First-principles data

Compound  Symmetry  System  Theory  Remark  Result  lab value
rock-salt MgO  -  -  GGA-PBE  -  total (electronic + ionic) dielectric constant 10.7  static permittivity = 9.64 (295 K, from oscillator fit to reflectance, infrared reflectance)
Sc2O3 (11-20)  R-3, #148  10.7 Å slab  GGA-PBE  doubtful: it includes the strain energy of another functional's geometry  surface energy σ 1.33 J m-2  -
SnPtS2Se2  P2/m, #10  -  rev-vdW-DF2  -  calculated bandgap 0.25 eV  -
Ta3AlC2  P63/mmc  Cd substituting for Al, 16.7% Cd  GGA-PBE  doubtful  electronic DOS in a window of about ±0.4 eV centered on the Fermi energy 0.235 states/eV per atom  -
HfZrN (010)  Cmmm, #65  15.4 Å slab  GGA-PBE  -  vacuum work function 3.30 eV  -
CoNiSi4  R-3m, #166  neutral cobalt-on-nickel antisite (CoNi), 24-atom supercell, elemental reference states  DFT-LDA  -  ΔEf -0.40 eV  -
GeO2  -  (0001)-oriented film, t ≈ 10 Å, outermost O atoms replaced with Se  GGA-PBE  -  conduction band minimum below the vacuum level 5.29 eV  -
SnGe2 (11-20)  P3m1, #156  H-terminated 8.5 Å slab  r²SCAN  -  calculated bandgap 1.00 eV  -
Sr2Ca2SiGe  Pmn21, #31  substitutional yttrium on the calcium site (YCa) (next to 1 Ge and 3 Si), 1/8 substitution  GGA-PBEsol  -  length of lattice vector a 4.900 Å; length of lattice vector b 7.990 Å; c 9.010 Å; avg. dopant–NN distance (4 neighbors) 2.934 Å; relative variation of the volume per atom -0.606 %  -
SnO  -  neutral vacant tin site (VSn) in a sheet, 36 atoms/cell  GGA-PBE  -  vacuum work function 5.15 eV  -
wurtzite CuCl (11-20)  P63mc, #186  7.4 Å slab  PBE+D3(BJ)  doubtful: it includes the strain energy of another functional's geometry  surface energy σ 0.23 J m-2  -
Ti4BNS2  P-3m1, #164  neutral vacant boron site (VB), 32 atoms/cell  GGA-PBEsol  -  electronic DOS in a window of about ±0.4 eV centered on the Fermi energy 0.401 states/eV per atom  -